First-principles data

Crystal	Functional	Result
bilayer with GeBi2Te4 on top of PtS2	HSE06 with r2SCAN's spin-orbit shift	computed lower sheet's gap 2.62 eV
RbHoS2(0001)/CdBr2(0001) interface	r2SCAN+rVV10	work of separation 0.220 J/m²; shortest distance across 3.65 Å; interface dipole -2.21 eV